First-principles data

Within r2SCAN meta-GGA, VZrP (Pnma) is found to have an elongation of the equilibrium crystal habit of 1.05, a Wulff shape flatness of 1, a Wulff area fraction of the main facet family of 27 %, a surface energy weighted by Wulff facet area fractions of 2.215 J/m2, a formation energy of a 5 nm nanoparticle of -0.954 eV atom⁻¹ and an ECS sphericity of 0.96. Within r2SCAN meta-GGA, VTiI6 (R3) is found to have a B_0 of 9 GPa. Within HSE06 hybrid DFT, SnCa2O4 (Pbam) is found to have a minimum direct CB1–CB2 splitting near the CBM (HSE06, up to 5 eV) of 1.42 eV. Within r2SCAN meta-GGA, a neutral vacant C site in ordered Hf0.75Zr0.25C (Pm-3m) is found to have a vacancy-induced change in total magnetic moment of 0.00 Bohr magnetons.